First-principles data

## trigonal AlGa2Pd2(11-20) surface in P-3m1, 8.4 Å thin film
r2SCAN+rVV10 results
theoretical band gap: 0.00 eV

## orthorhombic thallium(III) fluoride (TlF3) in Pnma, (010) surface, 10.6 Å thin film
hybrid DFT (HSE06) results
theoretical band gap: 3.57 eV

## monoclinic Ge5Si(001) surface in C2/m, 10.2 Å film with H-terminated surfaces
hybrid DFT (HSE06) results
theoretical band gap: 1.84 eV

## tetragonal RbCsBr2F2(100) surface in I4mm, 4.2 Å thin film
DFT-PBEsol results
theoretical band gap: 2.50 eV

## monoclinic BaTeSe2(001) surface in C2/c, 14.4 Å thin film
HSE12 results
theoretical band gap: 1.50 eV

## β-SnLi(001) surface, 4.3 Å thin film
optPBE-vdW results
theoretical band gap: 0.00 eV
expt.: bulk SnLi (P2/m): band gap = 0 eV (metallic, no gap)

## monoclinic TiZr2S4Se2 in Cm
r2SCAN+D3(BJ) results
theoretical band gap: 0.52 eV

## Cu5Si in P-62m, (10-10) surface, 15.2 Å film
HSE12s results
theoretical band gap: 0.00 eV